First-principles data

formula & space group & system & functional & remark & result \\
\hline
hydroxylated ($\bar{1}$11)-oriented monoclinic HfO$_{2}$ surface with 2.3 × 10¹⁴ terminal and 2.3 × 10¹⁴ bridging OH per cm² & - & band of the symmetric C-H stretch of CH3 bonded to Al (one mode per cell) at the reacting site after the step O-H* + AlMe3 → O-AlMe2* + CH4, simulation cell of 1.3 nm² & rev-vdW-DF2 & not checked against measurements; the product may have lower forms & surface-normal component of the infrared intensity per cell 4.6 km/mol \\
initially bare bixbyite Y2O3(111), after adsorbing 4.6 HBr per nm² & - & 1.94 nm² cell & r2SCAN+rVV10 & a rebuilt layer, which a real surface needn't reach; from a provisional projection & ICOHP(Br-Y), mean for added Br bonded to 3 Y -2.07 eV; mean ICOBI per Br–Y bond, added Br with 3 Y neighbors 0.33 \\
interstitial oxygen just below the palladium (111) surface & - & least strongly bound atom of the O adlayer (5.0 nm⁻², 3 per cell), lowest-energy site at a depth of 2.15 to 4.3 Å, other adatoms remaining on the surface & rev-vdW-DF2 & - & lowest of the three vibrational frequencies of O (host atoms fixed) 495 cm^-1; middle of three vibrational eigenfrequencies with only the O atom free to move 499 cm^-1; O vibrational frequency (highest of three modes, frozen lattice) 516 cm^-1 \\
CH$_{2}$C(CH)N* dissociation to CHC(CH)N* + H* on the CoSi$_{2}$(110) surface exposing both Co and Si & - & - & RPBE//rev-vdW-DF2 & - & energy barrier for the surface reaction from the adsorbed initial state 0.68 eV \\
amorphous mixed oxide of indium, gallium and zinc in the atomic proportions 5:1:6 & - & Zn atom (neighbours O at 1.94, 1.98 and 2.01 Å; H at 1.71 Å; nearest metal Zn at 3.01 Å; 1.71 Å from the defect) at an O vacancy holding two H (charge +2; as one H on metal and a hydroxyl; the missing O was bonded to 4 Zn; nearest metals Zn at 1.9 Å, Zn at 1.9 Å, Zn at 2.0 Å, Zn at 2.0 Å and Ga at 3.6 Å) & HSE06 ΔSCF on r2SCAN geometries & not checked against measurements; a learned potential made the glass; without the cell's charged background, about 0.2 eV higher per unit of positive charge & ΔBE(Zn 2p) relative to the Zn mean in the defect-free film 0.40 eV \\
AlI$_{3}$ on Cp-covered Al$_{3}$Sc(111) (mixed Al/Sc termination, initially 3.0 Cp ligands per nm²) & - & A = 2.03 nm² & rev-vdW-DF2 & this method missed its lab check on clean surfaces; an adsorbed state may be short-lived; may include a further rebuilding of the surface; the clean surface's cell may differ in width; it binds differently on the clean surface & adsorption energy difference from the bare surface (positive if weaker) 1.42 eV \\
gaseous CF3CHFCHF2 & - & name: 1,1,1,2,3,3-hexafluoropropane & binary-encounter-Bethe (BEB) theory on G0W0 levels//ωB97X-D3(BJ) & not checked against measurements & electron energy at the ionization cross section maximum 115 eV \\
iridium(IV) oxide (IrO$_{2}$) & P4$_{2}$/mnm & platinum diffusion by exchange with a vacancy, on the Ir sublattice, in a pair with one Ir vacancy & RPBE on r2SCAN geometries & the same calculation in r2SCAN missed its lab check; a structure wasn't relaxed in its final electronic state & diffusion activation energy at constant vacancy concentration 4.00 eV \\
a-InZnO (In:Zn = 1:2) & - & O atom (bonded to 2 In and 2 Zn; 2.76 Å from the defect) at an O vacancy with two H 4.3 Å away (charge 0; as two H on metals; the missing O was bonded to 4 In; the metals nearest to the vacant site are In at 2.2 Å, In at 2.7 Å, In at 2.7 Å, In at 2.9 Å and Zn at 3.0 Å) & HSE06 on r2SCAN geometries & such values missed their lab check; a learned potential made the glass; includes a lasting rearrangement of the glass & C_Q(¹⁷O) 1.77 MHz \\
β-Si$_{3}$N$_{4}$(0001) surface terminated with 6.0 NH$_{2}$ and 6.0 NH per nm² & - & band of the umbrella of CH3 bonded to O (2 modes per cell) at the reacting site after the step N-H* + SiPh(OMe)3 → N-SiPh(OMe)2* + MeOH, simulation cell of 1.5 nm² & r2SCAN+rVV10 & such values missed their lab check in r2SCAN+rVV10; the product may have lower forms & harmonic frequency ω of the band's lowest-frequency mode 1462 cm^-1; harmonic vibrational frequency of the band's highest mode 1469 cm^-1 \\
O vacancy holding one H in amorphous In-Y oxide (In:Y = 5:1) & - & defect charge 0, H lying 2.54 Å from the closest O and bound to In at 2.09 and 2.10 Å and to Y at 2.38 Å & r²SCAN & a learned potential made the glass & Bader atomic charge of H -0.56 e \\
HCOOH* → COOH* + H* on Mo(321) already carrying 9.0 × 10¹⁴ CO/cm² & - & A = 1.11 nm² & RPBE//rev-vdW-DF2 & the layer has a lower arrangement that the search missed; the layer rearranges into a higher form than its reference, and a lower one may exist; the search may have missed a lower arrangement of the layer & E$_{TS}$(covered) − E$_{TS}$(clean), both relative to the gas phase 0.95 eV \\